1. Cl segregated to the Σ11 (113)[1-10] symmetric tilt GB in face-centred cubic Rh, substitutional at Rh site, 1.19 solute atoms/nm²: r2SCAN meta-GGA d_min(Cl-Rh) 2.34 Å, net atomic charge of the Cl solute from Bader analysis -0.41 e, expansion normal to the boundary relative to the clean boundary 0.03 Å